- BAs (F-43m) with Sn on 1.56% of the B sites (5.7×10²⁰ cm⁻³), periodic array of neutral dopants, at the undoped r2SCAN lattice, no spin-orbit coupling: HSE06 on r2SCAN geometries (remark: not checked against measurements) E_F relative to the CB edge (undoped host, rigid bands, equal number of added electrons) 0.205 eV, Fermi-level density of states N(E_F) for the same number of electrons in rigid host bands 4.5e+21 per eV per cm³
- amorphous indium gallium zinc oxide with an atomic ratio of In:Ga:Zn = 10:1:1, O atom (bonded to 4 In; 3.15 Å from the defect) at interstitial H (charge -1; as a hydroxyl; nearest metals In at 2.6 Å, In at 2.6 Å, In at 2.7 Å, In at 2.8 Å and In at 3.1 Å): LAK on r2SCAN geometries (remark: such values missed their lab check; a learned potential made the glass; it may ionize in a larger cell; metals trap two of the electrons, and in HSE06 such forms are almost never as stable as charge +1) nuclear quadrupole coupling constant C_Q of ¹⁷O 2.90 MHz
- O vacancy in the interfacial region between an amorphous Al2O3 film and the ZnO(11-20) substrate, 0.5 Å into the ZnO from interface 1, total charge +2, reaction: H in the O vacancy + H on a nearby anion → the vacancy + H2: HSE (remark: one path at one site in one model; not checked against measurements) reverse barrier 0.11 eV
- Ga replacing As near the interface between a HfO2 overlayer and GaAs(110), 3.1 Å into the GaAs from interface 1, the upper (110) face of GaAs against HfO2, at a site bonded to 4 Ga, Fermi level at the VBM of GaAs, against α-Ga and grey As: r²SCAN (remark: one site in one model; not checked against measurements) ΔE_f, charge state +1 2.12 eV, ΔE_f, charge state 0 2.08 eV, ΔE_f, charge state -1 2.58 eV, ΔE_f, charge state -2 2.95 eV
- monoclinic (P21/c) HfO2 with In on 6.25% of the cation sites and compensating vacancies on 1.56% of the O sites, clamped to the polar phase's (001) plane at 0% biaxial strain, in its own lowest orientation, one quasi-random Hf30In2O63 cell: r²SCAN (remark: not checked against measurements) film energy relative to the polar orthorhombic phase (Pca2_1) film -50.6 meV per formula unit
- Si(100)-(2×1), with one H on each dimer atom, gain peak (mostly the antisymmetric C-H stretch of CH3 bonded to O) in the infrared difference spectrum (after less before, reacting groups only, field normal to the surface, 20 cm-1 line width) of the step Si-H* + Hf(MeCp)2Me(OMe) → Si-Hf(MeCp)2(OMe)* + CH4, 1.2 nm² cell: r2SCAN+rVV10 (remark: the product may have lower forms) harmonic vibrational frequency 3037 cm^-1
- zincblende GaP (F-43m), point defect Hf_Ga, ground-state configuration in each charge state: r²SCAN (remark: not checked against measurements) relaxation volume for q = -1, E_F at the VBM 10.4 Å^3, relaxation volume (charge state -1, electron reservoir at the CBM) 13.5 Å^3, dE_f/dε_∥ ((001) biaxial strain, tension positive, charge state -1, E_F = E_VBM) -66 meV/%, rate of change of formation energy with axial tensile strain, stress applied along [110] only, charge -1, electron chemical potential at the valence band maximum -32 meV/%
- HfZrO4 (Pc), point defect S_O, O position, neighbour shell 2 Hf + 1 Zr averaging 2.11 Å, spin moment 0 μB at q = +4, 1 μB at q = +3, metastable at q = +4: HSE (remark: it has rearranged away from the named sites; one charge is never the lowest (negative U); such energies were too low in their lab check) classical (Franck-Condon) emission energy for radiative electron capture at charge +4 1.92 eV
- bcc W Σ9 (114)[1-10] symmetrical tilt grain boundary containing Ni, substituted for W, areal solute concentration 2.35 atoms/nm²: r²SCAN shortest nickel-tungsten distance 2.47 Å, Bader charge of the Ni solute -0.70 e, change in grain boundary normal expansion with respect to the clean boundary -0.20 Å
- interstitial Ni in amorphous GeO2, net charge -1, Fermi energy at midgap, cell average over ground-state sites: r2SCAN+rVV10 on r2SCAN geometries (remark: not checked against measurements; a learned potential made the glass; charge or spin leaves the guest in some cells) solution energy relative to bulk Ni 2.94 eV, E_sol (ref. free Ni atom) -1.91 eV
- alpha-Al2O3 (R-3c), point defect Se_O, charge +1, spin 1/2, about C2 symmetry, nucleus: Al with 5 O at 1.75 to 2.11 Å and 1 Se at 2.18 Å, 2.18 Å from the atom with the most spin, mean of 2 alike: DD-PBE0 on HSE06 geometries (remark: this charge is never the stable one; the isotropic part lacks core polarization) ²⁷Al isotropic hyperfine coupling constant -16.7 MHz, ²⁷Al anisotropic hyperfine constant b (A∥ = a + 2b) 0.18 MHz
- gaseous PtF(acac), name: (acetylacetonato)fluoroplatinum: binary-encounter-Bethe (BEB) theory on Hartree-Fock orbitals with an ωB97M-V threshold (remark: not checked against measurements) 10 eV total electron ionisation (EI) cross-section 0.190 Å², 12 eV total electron ionisation (EI) cross-section 0.631 Å², 15 eV total electron ionisation (EI) cross-section 1.90 Å², 20 eV total electron ionisation (EI) cross-section 5.39 Å², 30 eV total electron ionisation (EI) cross-section 11.5 Å², 50 eV total electron ionisation (EI) cross-section 17.3 Å²